WMo3Te8 (space group P-6m2) by rVV10+SOC (remark: doubtful: it includes the strain energy of another functional's geometry) → ΔHf -0.11 eV per atom
WTaS3Se (space group P3m1) by PBE+D3(BJ) → ΔHf -0.95 eV per atom